We ran HSE06 on YScAg4 (space group P4/mmm, tetragonal) and found that its density of states within about 0.4 eV of the Fermi level is 0.349 states/eV per atom. When Se substituting for P in Sc8P3S4O (space group R-3m) (1 in 6) is calculated with r2SCAN, the lattice constant a is 7.318 Å, the lattice constant c is 18.03 Å, the mean distance from the doped site to its 6 nearest neighbours is 2.665 Å and the change in volume per atom is 0.509 %. When a substitutional Mn impurity at the Co site (MnCo) in Sc3Co2Ga (space group P4/mmm, tetragonal) (on 1 of 8 sublattice sites) is calculated with r2SCAN, the density of states within about 0.4 eV of the Fermi level is 0.509 states/eV per atom, the spin polarisation near the Fermi level is 2.34 % and the largest spin moment on one atom is 3.437 μB. When a neutral Mg vacancy (VMg) in MgY4Ga3 (space group P4/mmm, tetragonal) (supercell of 32 atoms) is calculated with r2SCAN+D3(BJ), the density of states within about 0.4 eV of the Fermi level is 0.532 states/eV per atom. We ran LDA on the (110) surface of Sc5RhAu4 (space group P4/mmm) (7.0 Å film) and found that its work function is 3.41 eV. We ran PBEsol on the IrNi5 (10-10) surface (space group P-62m, hexagonal) (3.8-Å-thick slab) and found that its magnetic moment is 0.64 μB per atom. We ran r2SCAN on Zr6ON3 (space group R3, rhombohedral) and found that its volume is 14.5 Å³ per atom. We ran r2SCAN on K2Cd2F2BrCl3 (space group Pm) and found that its formation energy is -2.00 eV per atom.